Calculated properties

formula, space group, system, theory, remark, result
MnFe(PO4)2, Pmn21, at 300 K, r2SCAN+U, -, grain-interior phonon thermal conductivity parallel to a at 100 nm grain size 4.0 W/(m K); lattice thermal conductivity along the b axis within a single 100 nm grain 2.6 W/(m K); c-axis lattice thermal conductivity of a single 100 nm grain 3.2 W/(m K)
MgCr2Se4, Fd-3m, -, r2SCAN and HSE06, -, position of the strongest infrared absorption band 288 1/cm; integrated intensity of the strongest infrared absorption band 616 km/mol; total IR intensity 1591 km/mol; wavenumber of the highest-lying longitudinal polar phonon 316 1/cm
Bi2Rh, "P-1, triclinic", CB electrons, r2SCAN + SOC, "The undoped crystal's own electrons and holes change the coefficient by 10 μV/K or more up to 10²⁰ per cm³ at 300 K, up to 10²¹ at 600 K and up to 10²¹ at 900 K, and the second set's often at heavier doping and lower temperature too. Those values, of which some even have their sign reversed, hang on the overlap, and on giving electrons and holes the same relaxation time. HSE06 gives these bands no gap", thermopower at room temperature for a doping level of 1e+18 cm⁻³ 4 uV/K; thermopower at room temperature for a doping level of 1e+19 cm⁻³ 4 uV/K; thermopower at room temperature for a doping level of 1e+20 cm⁻³ 0 uV/K; thermopower at room temperature for a doping level of 1e+21 cm⁻³ -22 uV/K
AlBiS3, "P2_1/c, monoclinic", at a temperature of 300 K, r2SCAN+rVV10, -, "median phonon group velocity (heat-carrying modes, minimum-κ direction) 1.3 km s⁻¹; τ_median of heat carriers along the axis of smallest κ 21 ps"
argyrodite Li6O5PBr, -, p-type carriers, r2SCAN + SOC, "The holes are so heavy that they may hop rather than move in bands, which the calculation assumes", thermopower at room temperature for a doping level of 1e+18 cm⁻³ 833 uV/K; thermopower at room temperature for a doping level of 1e+19 cm⁻³ 635 uV/K; thermopower at room temperature for a doping level of 1e+20 cm⁻³ 437 uV/K; thermopower at room temperature for a doping level of 1e+21 cm⁻³ 241 uV/K
HgZnS2, Cm, electrons, r2SCAN + SOC, -, thermopower at 900 K for a doping level of 1e+18 cm⁻³ -372 uV/K; thermopower at 900 K for a doping level of 1e+19 cm⁻³ -193 uV/K; thermopower at 900 K for a doping level of 1e+20 cm⁻³ -71 uV/K
VBaF6, "P-1, triclinic", -, r2SCAN+U, -, closest V–F contact distance 1.81 angstrom; closest Ba–F contact distance 2.77 angstrom
Ba2H3Br, "P-3m1, trigonal", CB electrons, r2SCAN + SOC, -, thermopower at 900 K for a doping level of 1e+18 cm⁻³ -680 uV/K; thermopower at 900 K for a doping level of 1e+19 cm⁻³ -482 uV/K; thermopower at 900 K for a doping level of 1e+20 cm⁻³ -288 uV/K; thermopower at 900 K for a doping level of 1e+21 cm⁻³ -129 uV/K